Simulation summary

r2SCAN+rVV10 predicts that c-indium(III) oxide has a ρ of 7.10 g cm⁻³, an energy relative to the most stable decomposition products of -530 meV per atom and an atomization energy per atom of 4.68 eV/atom. In experiments on it, the density is 7.12 g/cm³ (bulk) and the cohesive energy is 4.4626 eV per atom (cubic, 0 K). r²SCAN predicts that the W-Pd compound WPd3 in R-3m has a ρ of 13.82 g cm⁻³, an energy relative to the most stable decomposition products of 92 meV per atom, an atomization energy per atom of 5.06 eV/atom and a density of states at the Fermi level of 1.17 per eV per atom. r2SCAN+rVV10 gives ordered Ta0.5Nb2.5O12P2F in P21/c a ρ of 3.84 g cm⁻³, an energy relative to the most stable decomposition products of 29 meV per atom and an atomization energy per atom of 6.32 eV/atom. r²SCAN predicts that niobium vanadium oxide (Nb3VO10) in C2/m has a ρ of 3.79 g cm⁻³ and an atomization energy per atom of 6.46 eV/atom. r²SCAN predicts that ZnAlON in Pmc21 has a ρ of 4.61 g cm⁻³, an energy relative to the most stable decomposition products of -10 meV per atom and an atomization energy per atom of 4.87 eV/atom. r²SCAN gives ytterbium zirconium nitride (Yb4ZrN4) in C2/m a ρ of 10.13 g cm⁻³, an energy relative to the most stable decomposition products of 38 meV per atom, an atomization energy per atom of 5.23 eV/atom and a density of states at the Fermi level of 1.67 per eV per atom. r2SCANh predicts that Ba6SrCuSn8O24 in Cm has a ρ of 6.92 g cm⁻³ and an energy relative to the most stable decomposition products of 47 meV per atom. r²SCAN predicts that RaRhAl4 in Cmcm has a ρ of 5.39 g cm⁻³, an energy relative to the most stable decomposition products of 257 meV per atom, an atomization energy per atom of 3.84 eV/atom and a density of states at the Fermi level of 0.50 per eV per atom. r²SCAN predicts that the Hf-Pd-Pt compound Hf2Pd7Pt6 in P63/mcm has a ρ of 16.17 g cm⁻³, an energy relative to the most stable decomposition products of 75 meV per atom, an atomization energy per atom of 5.58 eV/atom and a density of states at the Fermi level of 0.48 per eV per atom. r2SCAN+U predicts that samarium lutetium manganese oxide (Sm2LuMnO6) in P21/c has a ρ of 7.99 g cm⁻³ and an energy relative to the most stable decomposition products of 49 meV per atom. r2SCAN+rVV10 predicts that 1T-HfTe2 in P-3m1 has a ρ of 7.78 g cm⁻³, an energy relative to the most stable decomposition products of -125 meV per atom, an atomization energy per atom of 4.88 eV/atom and a density of states at the Fermi level of 0.12 per eV per atom. r²SCAN predicts that BeGa2Si2O8 in I41/acd has a ρ of 4.64 g cm⁻³, an energy relative to the most stable decomposition products of 56 meV per atom and an atomization energy per atom of 5.80 eV/atom. vdW-DF-cx gives SiSe (silicon monoselenide) in Cmc21 a ρ of 3.73 g cm⁻³ and an energy relative to the most stable decomposition products of 39 meV per atom. r2SCAN+rVV10 gives Co2NS4 in Pca21 a ρ of 4.29 g cm⁻³, an energy relative to the most stable decomposition products of 31 meV per atom, an atomization energy per atom of 4.28 eV/atom and a density of states at the Fermi level of 0.25 per eV per atom. r2SCAN+rVV10 gives Rh2PtGeBi2 in P63/mmc a ρ of 12.51 g cm⁻³, an atomization energy per atom of 4.70 eV/atom and a density of states at the Fermi level of 0.497 per eV per atom. HSE06 predicts that Ba16HgPt7O24 in P-1 (no spin) has a ρ of 8.08 g cm⁻³. r²SCAN gives titanium niobium nitride (Ti7Nb2N9) in Fm-3m a ρ of 6.10 g cm⁻³, an energy relative to the most stable decomposition products of 52 meV per atom, an atomization energy per atom of 6.69 eV/atom and a density of states at the Fermi level of 0.45 per eV per atom. r2SCAN+rVV10 predicts that cesium palladium zinc arsenide (CsPd4Zn2As2) in P4/mmm has a ρ of 7.88 g cm⁻³, an energy relative to the most stable decomposition products of 61 meV per atom, an atomization energy per atom of 3.63 eV/atom and a density of states at the Fermi level of 0.40 per eV per atom. r²SCAN gives copper zinc indium sulfide (CuZn3InS5) in P1 a ρ of 4.39 g cm⁻³, an energy relative to the most stable decomposition products of 11 meV per atom and an atomization energy per atom of 3.37 eV/atom. r²SCAN gives Ba20O19(O2) in I4/m a ρ of 5.93 g cm⁻³, an energy relative to the most stable decomposition products of 8 meV per atom and an atomization energy per atom of 5.15 eV/atom. r²SCAN predicts that Zn8Ti12N9 in P-3 has a ρ of 6.00 g cm⁻³, an energy relative to the most stable decomposition products of 29 meV per atom, an atomization energy per atom of 5.11 eV/atom and a density of states at the Fermi level of 0.31 per eV per atom. r²SCAN gives barium gallium zirconium oxide (BaGa2ZrO6) in P-1 a ρ of 5.19 g cm⁻³, an energy relative to the most stable decomposition products of 36 meV per atom and an atomization energy per atom of 5.83 eV/atom. r²SCAN gives tantalum manganese cobalt antimonide (TaMnCo2Sb2) in P-4m2 a ρ of 9.64 g cm⁻³, an atomization energy per atom of 4.55 eV/atom and a density of states at the Fermi level of 0.283 per eV per atom. r²SCAN gives Mo2GeC in R-3m a ρ of 8.54 g cm⁻³, an atomization energy per atom of 5.70 eV/atom and a density of states at the Fermi level of 0.546 per eV per atom.